* Cu2 La2 O5 in Pbam, yttrium replacing lanthanum, 1 in every 8 substituted: r²SCAN density of electronic states g(E) within roughly 0.4 eV on either side of the Fermi level 0.241 states/eV per atom
* YScSe2 in R-3m, S substituting for Se, 1 in 14: HSE06 density of electronic states g(E) within roughly 0.4 eV on either side of the Fermi level 0.379 states/eV per atom